Simulation summary

| formula | symmetry | case | method | remark | result |
|---|---|---|---|---|---|
| monoclinic ZrO2 | P21/c | Sr on Zr's site next to Ti on Zr's site | r2SCAN | - | (2-/3-) triple acceptor level above the valence band 3.92 eV |
| sodium silicide | C2/c | Sb substituting for Si (Sb_Si), 8f site at (0.06, 0.2, 0.69) | r2SCAN with HSE06 band edges | - | (+/0) donor level above the valence band 0.93 eV; (+/0) donor level below the conduction band 0.75 eV |
| Al2SiTe | I-42d | B substituting for Si (B_Si), at the chemical potential limit most favorable to the defect | r2SCAN+rVV10 with HSE06 band edges | - | defect formation energy at mid-gap 0.82 eV |
| Gd3Al5O12 | Ia-3d | neutral Gd vacancy, Gd-rich | r2SCAN | - | energy of formation 14.56 eV |
| BaSi2P2 | P4_2mc | C substituting for P (C_P), at the chemical potential limit most favorable to the defect | r2SCAN with HSE06 band edges | - | defect formation energy at the valence band maximum (q = 0) 2.95 eV; defect formation energy at the valence band maximum (q = -1) 3.17 eV |
| tetragonal strontium hafnate | - | (100) face, O-terminated, with SrHfO beneath, from the bulk band edges | r2SCAN | - | valence band maximum below the vacuum level 6.52 eV |
| beta-NaFeO2-type lithium indium diselenide | - | In vacancy (V_In), at the chemical potential limit most favorable to the defect | r2SCAN+rVV10 with HSE06 band edges | further charges may be stable | defect formation energy at the valence band maximum (q = +3) 0.76 eV; defect formation energy at the valence band maximum (q = +2) 0.83 eV; defect formation energy at the valence band maximum (q = +1) 1.39 eV; defect formation energy at the valence band maximum (q = -1) 3.81 eV; defect formation energy at the valence band maximum (q = -2) 5.48 eV; defect formation energy at the valence band maximum (q = -3) 7.81 eV |
| Hf0.481Ti0.519Se2 | P-3m1 | statistically disordered mixed crystal | r2SCAN+rVV10 | - | alloy formation energy relative to the end members 12.9 meV atom⁻¹; Ω (regular solution model) 0.155 eV per shared site; calculated density 6.29 g/cm^3; departure of the cell volume from Vegard's law (positive if larger) 0.4 % |
| MgPtAu2O4 | P2/m | (001) surface, ending in 2 Au over 2 O, from the bulk band edges | r2SCAN | - | electron affinity 5.03 eV |
| intermetallic LuNi4Au | F-43m | (100) face, terminated by a half-occupied layer of Au, with 2 Ni beneath | r2SCAN | - | Δz of surface Au (positive away from the slab center) -0.22 angstrom |
| Sc6GeTe5 | C2/m | (131) surface, ending in Sc over Sc4GeTe5 | r2SCAN | - | vacuum work function 3.43 eV |
| Hg3Te2Se | Imm2 | - | r2SCAN+rVV10 | - | volume 32.7 Å³/atom |